Computed values

[DFT (r2SCAN)] V4Y3EuO16 in C222: magnetic moment = 0.25 μB per atom
[DFT (r2SCAN)] Mn2Cr3V in Cm: magnetic moment = 0.00 μB per atom